Calculated properties

| Compound | Symmetry | System | Functional | Ionization energy [eV] |
|---|---|---|---|---|
| rock-salt RbBr | Fm-3m | (110) surface, 9.7 Å film | PBE+D3 | 5.49 |